First-principles data

DFT (LDA) predicts that a parallel bilayer of GaSe-type InTe sliding from AbbA BccB to AbbA CaaC stacking (stacking notation starts at the bottom, capitals mark anions) (remark: not checked against measurements; the LDA lacks long-range dispersion) has an interlayer binding energy of 10.84 meV/Å².
rev-vdW-DF2 gives a 3-layer stack of BN in Ab Ca Ab stacking (stacking notation starts at the bottom, capitals mark anions) (remark: not checked against measurements; this method probably binds layers somewhat too strongly) an interlayer binding energy (per interface) of 20.84 meV/Å².
r2SCAN+rVV10 predicts that a bilayer of SnSSe (Se-Sn-S from the bottom) on GaSe sliding from AbbA BaC to AbbA CbA stacking (site order bottom to top, uppercase = anion, coherently strained layers) (remark: not checked against measurements) has an interlayer binding energy (in AbbA BaC stacking) of 15.37 meV/Å², a sliding barrier (out of AbbA BaC stacking) of 14.63 meV per unit cell, a sliding barrier per area (out of AbbA BaC stacking) of 1.205 meV/Å² and a sliding barrier (out of AbbA CbA stacking) of 14.11 meV per unit cell.
rev-vdW-DF2 gives a 5-layer stack of MoS2 in AbA BcB CbC AcA CaC stacking (sites lettered from the bottom, anions in capitals) (remark: not checked against measurements; this method probably binds layers somewhat too strongly) an interlayer binding energy (per interface) of 22.72 meV/Å².